G0W0 from r2SCAN, with the vacuum from r2SCAN gives the (010) surface plane of YAP (yttrium orthoaluminate) (remark: about 0.3 eV less on a face of like energy) an ionisation energy by G0W0 at the most stable face of 8.54 eV and an electron affinity by G0W0 at the most stable face of 0.17 eV.

band alignment in G0W0 (on r2SCAN's bands) gives the (001) surface plane of Li₂CaSiO₄ (lithium calcium silicate) in #121 an ionisation energy by G0W0 at the most stable face of 6.99 eV and an electron affinity by G0W0 at the most stable face of -1.70 eV.

band alignment in G0W0 (on r2SCAN's bands) gives the (0001) surface plane of LuRbO₂ in #194 an ionisation energy by G0W0 at the most stable face of 2.77 eV and an electron affinity by G0W0 of -3.22 eV.

band alignment in G0W0 (on r2SCAN's bands) gives the (112) surface plane of tetragonal barium cyanamide an ionisation energy by G0W0 at the most stable face of 5.32 eV and an electron affinity by G0W0 of 0.63 eV.